Computed values

ordered PbTe0.75S0.25 (R-3m); r²SCAN+rVV10; shear modulus 28 GPa; elastic modulus (E) 70 GPa
GeSi2Sb (R-3m); r²SCAN+D4; shear modulus 26 GPa; elastic modulus (E) 63 GPa
wurtzite AlAs (P63mc); r2SCAN; shear modulus 44 GPa; elastic modulus (E) 110 GPa [experiment: AlAs (F-43m): shear modulus = 42.4 GPa, Young's modulus = 116 GPa]
CdZn2Sb3 (cadmium zinc antimonide) (Pbca); r2SCAN; shear modulus 29 GPa; elastic modulus (E) 73 GPa
ZrNbN (zirconium niobium nitride) (P4/mmm); r2SCAN; shear modulus 81 GPa; elastic modulus (E) 215 GPa
Sc2Ga5O10 (scandium gallium oxide) (R-3m); PBEsol; shear modulus 50 GPa; elastic modulus (E) 127 GPa
Mg2TaN2 (magnesium tantalum nitride) (P-3m1); r²SCAN+rVV10; shear modulus 83 GPa; elastic modulus (E) 210 GPa
beryllium iodide (BeI2) (Pna21); r2SCAN; shear modulus 11 GPa; elastic modulus (E) 26 GPa
ThCr2Si2-type LaCo2Si2; r2SCAN; shear modulus 75 GPa; elastic modulus (E) 184 GPa
BeCo2N2 (beryllium cobalt nitride) (Pm); r2SCAN; shear modulus 103 GPa; elastic modulus (E) 257 GPa
ScGa2RhO6 (scandium gallium rhodium oxide) (Cm); r2SCAN; shear modulus 68 GPa; elastic modulus (E) 179 GPa
LiGaTiSiO6 (Cm); PBEsol; shear modulus 73 GPa; elastic modulus (E) 193 GPa
Al2H3F3 (P1); r2SCAN; shear modulus 53 GPa; elastic modulus (E) 109 GPa
AlSb3 (aluminum antimonide) (P3m1); r²SCAN+rVV10; shear modulus 26 GPa; elastic modulus (E) 66 GPa
LiMgV4N6 (lithium magnesium vanadium nitride) (P6322); r2SCAN; shear modulus 192 GPa; elastic modulus (E) 465 GPa
CaTm3HO2F6 (P21/m); r2SCAN; shear modulus 43.9 GPa; elastic modulus (E) 115 GPa
NiTe2O5 (P-1); r²SCAN+U; shear modulus 31 GPa; elastic modulus (E) 82 GPa
calcium hexaboride (CaB6) (Pm-3m); r2SCAN; shear modulus 92 GPa; elastic modulus (E) 231 GPa [experiment: Young's modulus = 451.11 GPa (293 K)]
Sc2RuAl (Fm-3m); r2SCAN; shear modulus 46 GPa; elastic modulus (E) 122 GPa
Y2Cu9Zn8 (R-3m); r2SCAN; shear modulus 54 GPa; elastic modulus (E) 140 GPa
Y2TaReB8 (yttrium tantalum rhenium boride) (Pmc21); r2SCAN; shear modulus 204 GPa; elastic modulus (E) 470 GPa
Ba9O8 (barium oxide) (I4/mmm); r²SCAN+rVV10; shear modulus 34 GPa; elastic modulus (E) 87 GPa
BaHfInP3 (barium hafnium indium phosphide) (Cmcm); r2SCAN; shear modulus 30 GPa; elastic modulus (E) 77 GPa
W3O8 (tungsten oxide) (Pbam); r2SCAN; shear modulus 100 GPa; elastic modulus (E) 259 GPa